compound; space group; theory; result
LaSc₂; R3̄m, rhombohedral; r2SCAN meta-GGA; "La 5d electron count per atom (filled states) 2.7; La 5d-band center vs. EF (occupied states) -1.13 eV; La 4f electron count per atom (filled states) 0.1; La 4f-band center vs. EF (occupied states) -0.57 eV; Sc 3d electron count per atom (filled states) 1.7; Sc 3d-band center vs. EF (occupied states) -0.71 eV"
NaBiHgF₆; P3, trigonal; r2SCAN meta-GGA; "F 2p electron count per atom (filled states) 5.7; VBM-referenced center of mass of the occupied F 2p partial DOS -2.52 eV"
TmNiBi; F-43m; r2SCAN meta-GGA; "Tm 5d electron count per atom (filled states) 2.2; VBM-referenced center of mass of the occupied Tm 5d partial DOS -2.74 eV; Ni 3d electron count per atom (filled states) 9.0; VBM-referenced center of mass of the occupied Ni 3d partial DOS -1.97 eV; Bi 6s electron count per atom (filled states) 1.6; VBM-referenced center of mass of the occupied Bi 6s partial DOS -11.72 eV"
C₁₂H₆O₂Br₄; C2, monoclinic; r2SCAN+rVV10; "Br 4p electron count per atom (filled states) 5.0; VBM-referenced center of mass of the occupied Br 4p partial DOS -3.05 eV"
LaCu₂Si; R3̄m, rhombohedral; r2SCAN meta-GGA; "La 5d electron count per atom (filled states) 2.3; La 5d-band center vs. EF (occupied states) -2.01 eV; La 4f electron count per atom (filled states) 0.2; La 4f-band center vs. EF (occupied states) -2.02 eV; Cu 3d electron count per atom (filled states) 9.7; Cu 3d-band center vs. EF (occupied states) -3.64 eV"
C₁₆H₁₈N₄O₄; P1̄, triclinic; r2SCAN+rVV10; "N 2p electron count per atom (filled states) 3.3; VBM-referenced center of mass of the occupied N 2p partial DOS -4.06 eV"
Sc2AgAl; Fm-3m; r2SCAN meta-GGA; "Sc 3d electron count per atom (filled states) 1.8; Sc 3d-band center vs. EF (occupied states) -1.72 eV; Ag 4d electron count per atom (filled states) 9.7; Ag 4d-band center vs. EF (occupied states) -5.29 eV; Al 3p electron count per atom (filled states) 2.9; Al 3p-band center vs. EF (occupied states) -2.03 eV"
Sc₂Ga; P6₃/mmc, hexagonal; r2SCAN meta-GGA; "Sc 3d electron count per atom (filled states) 1.8; Sc 3d-band center vs. EF (occupied states) -1.36 eV; Ga 4s electron count per atom (filled states) 1.3; Ga 4s-band center vs. EF (occupied states) -6.47 eV; Ga 4p electron count per atom (filled states) 2.8; Ga 4p-band center vs. EF (occupied states) -1.92 eV"
Cs3Ag3As2; R-3m; r2SCAN+rVV10; "As 4p electron count per atom (filled states) 4.4; VBM-referenced center of mass of the occupied As 4p partial DOS -1.16 eV"
KZn₃(CO₃)₄; R32, rhombohedral; r2SCAN meta-GGA; "K 3p electron count per atom (filled states) 6.0; K 3p-band center vs. EF (occupied states) -10.91 eV; Zn 3d electron count per atom (filled states) 9.9; Zn 3d-band center vs. EF (occupied states) -4.39 eV; C 2p electron count per atom (filled states) 1.4; C 2p-band center vs. EF (occupied states) -6.27 eV"
CaAu4Si2; Cmmm; r2SCAN meta-GGA; "Au 5d electron count per atom (filled states) 9.7; Au 5d-band center vs. EF (occupied states) -5.07 eV; Si 3p electron count per atom (filled states) 3.3; Si 3p-band center vs. EF (occupied states) -4.17 eV"
YPt₂In₇; I4/mmm, tetragonal; r2SCAN meta-GGA; "In 5p electron count per atom (filled states) 2.0; In 5p-band center vs. EF (occupied states) -3.46 eV"